| compound | symmetry | case | functional | remark | result |
|---|---|---|---|---|---|
| HfIrAgSn | I-4m2, tetragonal | - | r²SCAN | doubtful: the gap is so narrow that the bands may be inverted | harmonic mean of the directional hole effective masses 0.320 m_e |
| NbRuSi | P-6m2, hexagonal | +2% biaxial strain in the (10-10) plane | r²SCAN | - | cell length c 2.971 angstrom; crystal density 8.124 g/cm^3; mean nearest-neighbor separation 2.531 angstrom; shortest center-to-vertex distance in the Ru coordination polyhedron 2.399 angstrom; maximum first-shell Ru–neighbour separation r$_{max}$ 2.439 angstrom; out-of-plane strain ε$_⊥$ for the (10-10) orientation -1.560 % |
| CdHgZn$_2$Te$_4$ | P3m1, trigonal | - | GGA-PBEsol | doubtful: the gap is so narrow that the bands may be inverted | harmonic mean of the directional hole effective masses 0.089 m_e |
| SbNO | P3$_2$, trigonal | - | GGA-PBEsol | - | frequency of the lowest Γ-point optical mode (negative values denote imaginary frequencies) 105.2 cm⁻¹ |
| GaAl$_4$P$_5$ | I-4, tetragonal | - | GFN1-xTB (tight binding) | - | frequency of the lowest Γ-point optical mode (negative values denote imaginary frequencies) 117.1 cm⁻¹ |
| BaLa$_3$Pd | Pm-3m, cubic | - | r²SCAN | - | ΔH$_f$ -0.2 eV per atom |
| BaCdSn | P63mc | - | GGA-PBEsol | without LO-TO splitting | maximum zone-center phonon frequency (no LO-TO splitting) 137 cm⁻¹ |
| MgCd$_2$O$_3$ | P-3m1, trigonal | -0.75% biaxial strain in the (0001) plane | GGA-PBEsol | - | ΔE vs. the undeformed cell 1.103 meV per atom; avg. in-plane stress (+ = tension) -1.831 GPa |
| Ta$_2$Nb$_2$Pt | Cm, monoclinic | +3.6% uniaxial strain along [010], other dimensions held | HISS | - | calculated band gap 0.0 eV |
| BaScAs | P4/nmm | - | r²SCAN | - | lattice parameter along the a axis 4.349 angstrom; cell length c 10.75 angstrom; crystal density 4.200 g/cm^3; mean nearest-neighbor separation 2.993 angstrom; average nearest-neighbor distance around As (CN = 4) 2.774 angstrom |
| PtNi$_3$Ge$_2$Si$_2$ | Amm2, orthorhombic | - | GGA-PBEsol | - | frequency of the lowest Γ-point optical mode (negative values denote imaginary frequencies) 89.81 cm⁻¹; EPC constant λ 0.293; conduction-electron mean free path at room temperature 10.34 nm |
| Hf2AlN MAX phase | P63/mmc | - | MACE-MPA-0 (machine-learned potential) | - | cell volume per atom 16 Å³ per atom |
| Ti$_2$Mo$_2$Se$_5$Te$_3$ | P3m1, trigonal | +2% biaxial strain in the (0001) plane | r2SCAN+rVV10 | - | electronic density of states near the Fermi level (within about 0.4 eV) 0.311 states/eV per atom; ΔE vs. the undeformed cell 9.006 meV per atom; avg. in-plane stress (+ = tension) 3.098 GPa |
| Rh$_2$IrCu$_3$ | Amm2, orthorhombic | - | HSE | - | electronic density of states near the Fermi level (within about 0.4 eV) 0.631 states/eV per atom |
| TiTa4Mo | C2/m | +0.75% uniaxial strain along [100] | HSE | - | calculated band gap 0.0 eV |
| Sn$_4$N$_4$At$_3$Br | Fmm2, orthorhombic | - | r2SCAN+SOC | doubtful: it includes the strain energy of another functional's geometry | ΔH$_f$ 0.0 eV per atom |